CoSiP2 [C2] by DFT (PBEsol) => electronic density of states near the Fermi level (within about 0.4 eV) 0.493 states/eV per atom, frequency of the highest optical mode at Γ in the computed cell 523.6 cm⁻¹
Ga2AuPt3Mg4 [C2] by HISS => electronic density of states near the Fermi level (within about 0.4 eV) 0.253 states/eV per atom
Ti2BaAs2O [P4/mmm] by DFT (r2SCAN) => electronic density of states near the Fermi level (within about 0.4 eV) 0.518 states/eV per atom
Ag2AuCu5 [Cmmm] by DFT (r2SCAN) => electronic density of states near the Fermi level (within about 0.4 eV) 0.281 states/eV per atom, frequency of the highest optical mode at Γ in the computed cell 212.1 cm⁻¹, mixing energy relative to Au3Cu5 and Ag3Cu5 in the Cmmm structure -0.231 meV/atom
SrCaCuAl [Cm] by WC => electronic density of states near the Fermi level (within about 0.4 eV) 0.800 states/eV per atom
OsMgO4 [P2/c] by DFT (r2SCAN) => electronic density of states near the Fermi level (within about 0.4 eV) 0.539 states/eV per atom, frequency of the highest optical mode at Γ in the computed cell 849.5 cm⁻¹
Sr3BaN4Cl2 [P1] by DFT (PBEsol) => electronic density of states near the Fermi level (within about 0.4 eV) 0.383 states/eV per atom, arithmetic mean of the Voigt and Reuss shear moduli 23.54 GPa, Young's modulus (Voigt–Reuss–Hill average) 60.37 GPa, frequency of the highest optical mode at Γ in the computed cell 1297 cm⁻¹, mixing energy relative to Sr2N2Cl and Ba2N2Cl in the C2/c structure 6.741 meV/atom, ν_H 0.282
BaSrMg4In2Ga2 [Amm2] by hybrid DFT (HSE06) => electronic density of states near the Fermi level (within about 0.4 eV) 0.442 states/eV per atom, arithmetic mean of the Voigt and Reuss shear moduli 26.77 GPa, Young's modulus (Voigt–Reuss–Hill average) 65.12 GPa, frequency of the highest optical mode at Γ in the computed cell 228.3 cm⁻¹, mixing energy relative to BaMg2InGa and SrMg2InGa in the I4mm structure 2.867 meV/atom, ν_H 0.216
AlGa5P3Sb3 [P3m1], at the lattice parameters of Ga5AlP3As3 by r2SCAN+D3(BJ) => electronic density of states near the Fermi level (within about 0.4 eV) 0.057 states/eV per atom
Ni3Cu [Fmmm] by DFT (PBEsol) => electronic density of states near the Fermi level (within about 0.4 eV) 1.324 states/eV per atom, spin polarisation near the Fermi level -50.43 %, frequency of the highest optical mode at Γ in the computed cell 308.5 cm⁻¹, maximum site-projected spin moment 0.530 μ_B
Ba3Se [R-3m] by hybrid DFT (HSE06) => electronic density of states near the Fermi level (within about 0.4 eV) 1.015 states/eV per atom
Ga4Sc3HfSb4 [I4mm], at the lattice parameters of HfTi3Ga4Sb4 by vdW-DF-cx => electronic density of states near the Fermi level (within about 0.4 eV) 0.539 states/eV per atom
silver(II) sulphate [P-1] by DFT (r2SCAN) => electronic density of states near the Fermi level (within about 0.4 eV) 0.316 states/eV per atom
WGe5C6 [C222], pressure: 6 GPa by DFT (r2SCAN) => electronic density of states near the Fermi level (within about 0.4 eV) 0.307 states/eV per atom
SnY2Ge [Pm] by DFT (r2SCAN) => electronic density of states near the Fermi level (within about 0.4 eV) 0.485 states/eV per atom, frequency of the highest optical mode at Γ in the computed cell 195.8 cm⁻¹, mixing energy relative to YSn and YGe in the Cmcm structure 28.59 meV/atom
PdNi2V [P4/mmm] by DFT (r2SCAN) (remark: doubtful) => electronic density of states near the Fermi level (within about 0.4 eV) 0.947 states/eV per atom, mixing energy relative to VPd3 and VNi3 in the Pm-3m structure 48.45 meV/atom
In2AlZnSr2 [P1] by r2SCAN+D3(BJ) => electronic density of states near the Fermi level (within about 0.4 eV) 0.353 states/eV per atom
SnIn [Fddd] by hybrid DFT (HSE06) => electronic density of states near the Fermi level (within about 0.4 eV) 0.442 states/eV per atom
dizirconium silicide [I4/mcm] by DFT (LDA) => electronic density of states near the Fermi level (within about 0.4 eV) 0.574 states/eV per atom
FeCo3Al2 [P4/mmm] by MS-PBEl => electronic density of states near the Fermi level (within about 0.4 eV) 0.285 states/eV per atom, spin polarisation near the Fermi level 22.67 %, maximum site-projected spin moment 2.918 μ_B
TiGaSb [P4/nmm] by WC => electronic density of states near the Fermi level (within about 0.4 eV) 0.792 states/eV per atom
AlVNb [Imma] by hybrid DFT (HSE06) => electronic density of states near the Fermi level (within about 0.4 eV) 0.590 states/eV per atom
InMg9Si2 [P4/mmm] by DFT (PBEsol) => electronic density of states near the Fermi level (within about 0.4 eV) 0.367 states/eV per atom, arithmetic mean of the Voigt and Reuss shear moduli 26.72 GPa, Young's modulus (Voigt–Reuss–Hill average) 67.91 GPa, second-order elastic constant C11 79.70 GPa, second-order elastic constant C12 39.75 GPa, second-order elastic constant C13 28.56 GPa
Sn3Pt3LaBa2 [R32] by WC => electronic density of states near the Fermi level (within about 0.4 eV) 0.720 states/eV per atom